| crystal | symmetry | functional | result |
|---|---|---|---|
| C14H9BrN2O2 | P21, monoclinic | hybrid DFT (HSE06) | calculated minimum direct band gap 3.87 eV; calculated band gap in the presence of spin-orbit coupling 3.81 eV |
| YSc5Pt6 | Cmmm | DFT (r2SCAN) | interband contribution to ε2 at 0.5 eV 20; interband contribution to ε2 at 0.75 eV 7.0; interband contribution to ε2 at 1 eV 7.1; interband contribution to ε2 at 1.25 eV 14; interband contribution to ε2 at 1.5 eV 8.8; interband contribution to ε2 at 2 eV 7.8 |
| CsAuSeS2 | C2/c, monoclinic | r2SCAN+rVV10 shifted to the HSE06 gap | calculated absorption threshold measured from the band-gap energy 0.26 eV; energy at which direct absorption first reaches 10 per micrometre 3.31 eV; direct-transition absorption coefficient α(589 nm) 0.00 per μm; theoretical maximum power conversion efficiency of a 0.5 μm thick solar cell from direct absorption 7.3 % |
| Na3NpCl6 | R-3, rhombohedral | r2SCAN+rVV10 shifted to the HSE06 gap | energy at which direct absorption first reaches 1 per micrometre 5.07 eV; calculated absorption threshold measured from the band-gap energy 1.22 eV; energy at which direct absorption first reaches 10 per micrometre 5.13 eV; direct-transition absorption coefficient α(589 nm) 0.00 per μm; theoretical maximum power conversion efficiency of a 0.5 μm thick solar cell from direct absorption 0.0 % |